When Sn substitutionals on Ti sites at the (011) TB in C54 TiSi2 (0.88 solute atoms per nm², with a the shortest axis and c the longest) is calculated with r2SCAN, the minimum Sn-Si internuclear distance is 2.79 Å, the minimum Sn-Ti internuclear distance is 2.94 Å, the Sn solute Bader net charge is 0.28 e and the grain boundary expansion relative to the clean boundary, measured along the boundary normal is 0.04 Å.